Simulation summary

[hybrid DFT (HSE06)] strontium magnesium phosphide (SrMg2P2) (I4/mmm): crystal density = 2.921 g/cm³, mean distance to the closest neighbouring atom = 2.738 Å, cell length a = 4.147 Å, c = 13.11 Å, Mg-site bond length averaged over the 4 nearest neighbours = 2.568 Å
[DFT-PBEsol] barium magnesium oxide (BaMgO2) (P4/nmm), at p = 8 GPa (remark: without LO-TO splitting): highest phonon wavenumber at q = 0 (without LO–TO splitting) = 611 cm^-1